InGaZnO4 quenched into the amorphous state at 270 K ps⁻¹, Zn atom (neighbours O at 1.93, 1.96, 2.17 and 2.38 Å; H at 1.66 Å; nearest metal In at 2.65 Å; 1.66 Å from the defect) at an O vacancy holding one H (charge -1; as H on metal; the missing O was bonded to 1 In, 1 Ga and 1 Zn; nearest metals Zn at 1.6 Å, In at 2.0 Å, Ga at 2.5 Å, Zn at 3.1 Å and Zn at 3.5 Å) by LAK ΔSCF on r2SCAN geometries (remark: not checked against measurements; a learned potential made the glass; it may ionize in a larger cell; metals trap two of the electrons, and in HSE06 such forms are almost never as stable as charge +1; includes a lasting rearrangement of the glass; without the cell's charged background, about 0.2 eV higher per unit of positive charge) => Zn 2p BE shift vs. mean Zn BE of the defect-free film 0.25 eV